{"formula": "orthorhombic Au2CdHfSe2Te2", "sg": "Fmm2, No. 42", "xc": "AM05", "reciprocal of the direction-averaged inverse hole effective mass [m_0]": 0.508}